Calculated properties

With optB86b-vdW on r2SCAN geometries, we obtain for Nb solute in WSi2 (space group I4/mmm) (rich limits set by the pure elements or spontaneous vacancies, ignoring other compounds) (remark: the same calculation in r2SCAN missed its lab check; may not be converged with the cell's size; this route is in doubt) a Q (V_W mechanism, equilibrium, W-rich, from the most stable site) of 9.49 eV and a Si-rich equilibrium activation enthalpy of diffusion via V_W, with its most stable site as the zero of energy of 8.56 eV.